DFT results

| Compound | Symmetry | Functional | Computed band gap [eV] | experiment |
|---|---|---|---|---|
| Al1 Bi1 O3 | Pcca, no. 54 | DFT-HSE06 | 3.50 | - |
| Rb2 Se6 U1 Y2 | C2/m, no. 12 | DFT-HSE06 | 2.52 | - |
| Cs2 Hg2 Pb1 Te4 | C2/m, no. 12 | DFT-HSE06 | 1.10 | - |
| Ag1 F7 In2 | R-3m, no. 166 | DFT-HSE06 | 2.72 | - |
| Ba1 Bi2 La1 Se6 | P2$_1$/c, no. 14 | r2SCAN+rVV10 | 0.55 | - |
| C$_{13}$H$_{12}$MnN$_8$ | P-1, no. 2 | r2SCAN+rVV10 | 0.82 | - |
| Ag1 F4 Fr1 | Immm, no. 71 | DFT-HSE06 | 3.73 | - |
| La1 Pd1 Si3 | I4mm, no. 107 | DFT-r2SCAN | 0.00 | band gap 0 eV (BaNiSn3 type, a metal, no gap) |
| Sr$_2$GaCmO$_5$ | Fmmm, no. 69 | DFT-HSE06 | 4.60 | - |
| Pu3Zn22 | I41/amd | DFT-r2SCAN | 0.00 | - |
| Ca2 Na3 Nb1 O6 | Fddd, no. 70 | DFT-r2SCAN | 4.23 | - |
| Al7 Pt3 | Im-3m, no. 229 | DFT-r2SCAN | 0.00 | - |
| Ge2 Hg1 S4 | I4/m, no. 87 | DFT-HSE06 | 2.04 | - |
| Co1 Na5 O2 Te1 | P4/mmm, no. 123 | DFT-HSE06 | 2.57 | - |
| Cr1 O8 P2 Y1 | P-3m1, no. 164 | DFT-HSE06 | 5.19 | - |
| C1 Ca2 Ge2 Os2 | C2/m, no. 12 | DFT-r2SCAN | 0.00 | - |